Zn2Na2SiS5 [P21, no. 4]
functional: r²SCAN
formation energy: -1.06 eV atom⁻¹

ZnMg7O8 [Fm-3m, no. 225], temperature: 300
functional: r²SCAN
maximum directional lattice thermal conductivity at 300 K from the Boltzmann transport equation with r2SCAN: 21.31 W/m-K
r2SCAN-BTE orientationally averaged lattice thermal conductivity at 300 K in the isotopically pure limit: 22.65 W/m-K
four-phonon scattering rate of heat-carrying phonons normalized to their total rate at 300 K (Boltzmann equation, r2SCAN functional): 7.0 %
Λ at κ_cum/κL = 0.5 (r2SCAN phonon BTE, 300 K): 51.1 nm
a-axis lattice thermal conductivity at 300 K (r2SCAN, phonon BTE): 21.31 W/m-K
phonon thermal conductivity along b at 300 K from r²SCAN Boltzmann transport calculations: 21.31 W/m-K

Ag2VO6As [P-1, no. 2]
functional: r2SCAN+rVV10
formation energy: -1.46 eV atom⁻¹

Zr3SeS5 [Pmn21]
functional: r2SCAN, of the electrons alone, at long wavelengths
birefringence magnitude: 0.664
refractive index: 3.019

PdMgSr4 [F-43m, no. 216], wavelength: 633, thickness: 10
functional: r2SCAN, from the optical spectrum
intraband plasma energy ħω_p: 1.84 eV

Ge4Te3Se [R3m, no. 160], temperature: 300
functional: r2SCAN+rVV10
lattice thermal conductivity along [001] at 300 K obtained by solving the BTE with r2SCAN force constants: 1.18 W/m-K

CuZnAuSiTe4 [I-4]
functional: HSE06
theoretical smallest direct band-gap energy Eg,dir: 1.12 eV
crystallographic density Dx: 6.37 g cm⁻³
formation energy with respect to competing phases: 24 meV atom⁻¹

CdZn2TeIBr3 [P3m1]
functional: r2SCAN, with independent particles
imaginary refractive index k of the film at 193 nm: 1.34
refractive index n of the film at 193 nm: 2.05

TlCl3 [Fddd, no. 70], temperature: 300
functional: r²SCAN
lattice thermal conductivity along [001] at 300 K obtained by solving the BTE with r2SCAN force constants: 0.88 W/m-K

NbHfMgN3 [Imm2, no. 44]
functional: GGA-PBEsol
crystallographic density Dx: 8.79 g cm⁻³
formation energy with respect to competing phases: 75 meV atom⁻¹
electronic DOS g(EF): 0.29 per eV per atom

GeSbS [Pnna]
functional: HSE06+D3
cell volume per atom: 26.9 Å³ per atom

CaO2 [C2/c, no. 15]
functional: r²SCAN
net spin moment: 0.00 μB/atom